DFT results

Within hybrid DFT (HSE06), the hydrogen-silicon pair (Hᵢ–Si_C) in 4H-silicon carbide (P6₃mc, hexagonal) (4H polytype, charge 0, spin 1/2, on the hexagonal site of C, about Cs symmetry, nucleus: H with 2 Si at 1.66 to 1.84 Å, part of the defect and with the most spin) (remark: this charge is never the stable one) is found to have an isotropic component of the ¹H hyperfine tensor of 495 MHz, a ¹H anisotropic hyperfine constant b (A∥ = a + 2b) of 2.89 MHz, a site spin magnetisation (Voronoi-cell integration) of 0.256 electrons, a s-orbital spin population in the atom's PAW sphere of 0.127 electrons and a local p-channel spin population (PAW-sphere projection) of 0.001 electrons.
The hydrogen-titanium pair (Hᵢ–Ti_Hf) in monoclinic hafnium oxide (charge 0, spin 1/2, about C1 symmetry, nucleus: H with 1 O at 0.99 Å and 1 Ti at 2.20 Å, part of the defect, 2.2 Å from the atom with the most spin) was studied in DD-PBE0 on HSE06 geometries, where its isotropic component of the ¹H hyperfine tensor equals 5.37 MHz, its ¹H anisotropic hyperfine constant b (A∥ = a + 2b) equals 7.46 MHz and its site spin magnetisation (Voronoi-cell integration) equals 0.013 electrons.